DFT results

Q: What does r2SCAN give for Cs3Pb4F12 in Im-3m?
A: The V_zz at the Cs nucleus is 3.71 ×10²¹ V/m², the quadrupole asymmetry parameter for cesium is 0.00, the Cs quadrupolar coupling constant C_Q (absolute value) is 0.307 MHz, the highest-frequency Cs NQR line is 0.066 MHz, the V_zz at the Pb nucleus is 8.07 ×10²¹ V/m² and the quadrupole asymmetry parameter for lead is 0.00.